Computed values

When Cu substituting for Mg in BaMg2FeH8 [P-3m1] (1 in 6) is calculated with DFT-LDA, the total spin magnetic moment of the cell is 1 μB and the max. atomic spin moment m$_{s}$ is 0.234 μB. We ran rev-vdW-DF2 on a 2D form of MoSeTe [No. 186] (1 layer thick) and found that its hole effective mass m$_{h}$* harmonically averaged over directions is 0.852 m0.